When interstitial hydrogen in amorphous indium magnesium oxide (In:Mg = 5:1) (E_F at CBM, ½H2 as reference state, 145-atom structure no. 6) is calculated with r2SCAN meta-GGA (remark: a learned potential made the glass; not checked against measurements; the trap may ionise in a larger cell), the formation energy of a hydroxyl with two nearby trapped electrons at the most stable site in charge state -1 is 0.59 eV. When H_i in a-InGaSnZnO (In:Ga:Sn:Zn = 2:1:1:2) (E_F at CBM, ½H2 as reference state, 145-atom structure no. 2) is calculated with DD-PBE0 (remark: a learned potential made the glass; not checked against measurements), the defect formation energy at the lowest-energy site, q = +1 is -0.76 eV, the minimum E_form over sites (q = -1, non-hydride structures omitted at q = -1) is 1.05 eV and the formation energy of a hydroxyl with two nearby trapped electrons at the most stable site in charge state -1 is 0.11 eV. We ran DD-PBE0 on interstitial H in amorphous In-W-Zn oxide (In:W:Zn = 3:1:2) (155-atom sample no. 1, Fermi level at the conduction band minimum, against ½H2) (remark: a learned potential made the glass; not checked against measurements; includes a lasting rearrangement of the glass) and found that its formation energy of a hydroxyl with two nearby trapped electrons at the most stable site in charge state -1 is -0.78 eV. When hydrogen interstitial defect in amorphous In-Ga-Mg oxide of metal composition In:Ga:Mg = 1:1:1 (sample mean, E_F at the conduction-band edge, referenced to ½H2) is calculated with HSE06 hybrid DFT (remark: a learned potential made the glass; not checked against measurements), the defect formation energy at the lowest-energy site, q = +1 is -0.77 eV and the minimum E_form over sites (q = -1, non-hydride structures omitted at q = -1) is 0.43 eV. When interstitial hydrogen in amorphous indium tungsten oxide (In:W = 5:1) (E_F at CBM, ½H2 as reference state, 165-atom structure no. 6) is calculated with DD-PBE0 (remark: a learned potential made the glass; not checked against measurements; includes a lasting rearrangement of the glass), the formation energy of a hydroxyl with two nearby trapped electrons at the most stable site in charge state -1 is -0.57 eV. We ran r2SCAN meta-GGA on oxygen vacancy in amorphous In–Ga–Zn–O (In:Ga:Zn = 5:1:3) (E_F at CBM, ½O2 as reference state, 168-atom structure no. 2) (remark: a learned potential made the glass; not checked against measurements) and found that its defect formation energy at the lowest-energy site, q = +2 is 1.16 eV. When interstitial hydrogen in amorphous indium hafnium oxide (In:Hf = 5:1) (E_F at CBM, ½H2 as reference state, 155-atom structure no. 4) is calculated with DD-PBE0 (remark: a learned potential made the glass; not checked against measurements; includes a lasting rearrangement of the glass), the formation energy of a hydroxyl with two nearby trapped electrons at the most stable site in charge state -1 is -1.10 eV. When interstitial hydrogen in amorphous indium gallium oxide (In:Ga = 2:1) (E_F at CBM, ½H2 as reference state, 180-atom structure no. 6) is calculated with HISS (remark: a learned potential made the glass; not checked against measurements; includes a lasting rearrangement of the glass), the formation energy of a hydroxyl with two nearby trapped electrons at the most stable site in charge state -1 is -0.56 eV. When hydrogen interstitial defect in amorphous In-Si-Zn oxide of metal composition In:Si:Zn = 3:1:2 (E_F at CBM, ½H2 as reference state, 145-atom structure no. 2) is calculated with HSE06 hybrid DFT (remark: a learned potential made the glass; not checked against measurements), the defect formation energy at the lowest-energy site, q = +1 is -1.03 eV and the minimum E_form over sites (q = -1, non-hydride structures omitted at q = -1) is 0.39 eV. We ran r2SCAN meta-GGA on interstitial H in amorphous In-Al-Zn oxide (In:Al:Zn = 3:1:2) (154-atom sample no. 1, Fermi level at the conduction band minimum, against ½H2) (remark: a learned potential made the glass; not checked against measurements; includes a lasting rearrangement of the glass) and found that its formation energy of a hydroxyl with two nearby trapped electrons at the most stable site in charge state -1 is 0.30 eV. We ran DD-PBE0 on interstitial hydrogen in amorphous gallium zinc oxide (Ga:Zn = 1:2) (E_F at CBM, ½H2 as reference state, 156-atom structure no. 1) (remark: a learned potential made the glass; not checked against measurements) and found that its defect formation energy at the lowest-energy site, q = +1 is 0.05 eV. When hydrogen interstitial in a-SnO2 (E_F at CBM, ½H2 as reference state, 156-atom structure no. 5) is calculated with HSE06 (relaxed in HSE06) (remark: a learned potential made the glass; not checked against measurements), the defect formation energy at the lowest-energy site, q = +1 is -1.61 eV, the minimum E_form over sites (q = -1, non-hydride structures omitted at q = -1) is 0.93 eV and the formation energy of a hydroxyl with two nearby trapped electrons at the most stable site in charge state -1 is -0.36 eV. We ran HSE06 (relaxed in HSE06) on interstitial hydrogen in amorphous tin zinc oxide (Sn:Zn = 1:1) (E_F at CBM, ½H2 as reference state, 155-atom structure no. 2) (remark: a learned potential made the glass; not checked against measurements) and found that its defect formation energy at the lowest-energy site, q = +1 is -1.24 eV. We ran r2SCAN meta-GGA on interstitial hydrogen in amorphous indium tungsten oxide (In:W = 14:1) (E_F at CBM, ½H2 as reference state, 156-atom structure no. 2) (remark: a learned potential made the glass; not checked against measurements) and found that its defect formation energy at the lowest-energy site, q = +1 is -1.23 eV and its minimum E_form over sites (q = -1, non-hydride structures omitted at q = -1) is 0.76 eV. We ran r2SCAN meta-GGA on hydrogen interstitial defect in amorphous In-Sn-Zn oxide of metal composition In:Sn:Zn = 3:1:2 (E_F at CBM, ½H2 as reference state, 145-atom structure no. 5) (remark: a learned potential made the glass; not checked against measurements; the trap may ionise in a larger cell; includes a lasting rearrangement of the glass) and found that its formation energy of a hydroxyl with two nearby trapped electrons at the most stable site in charge state -1 is 0.34 eV. When interstitial H in amorphous Sn-Zn oxide (Sn:Zn = 1:2) (154-atom sample no. 2, Fermi level at the conduction band minimum, against ½H2) is calculated with HSE06 hybrid DFT (remark: a learned potential made the glass; not checked against measurements), the minimum E_form over sites (q = -1, non-hydride structures omitted at q = -1) is 0.17 eV and the formation energy of a hydroxyl with two nearby trapped electrons at the most stable site in charge state -1 is -0.62 eV. We ran HISS on hydrogen interstitial in a-In2O3 (E_F at CBM, ½H2 as reference state, 180-atom structure no. 6) (remark: a learned potential made the glass; not checked against measurements) and found that its defect formation energy at the lowest-energy site, q = +1 is -1.48 eV.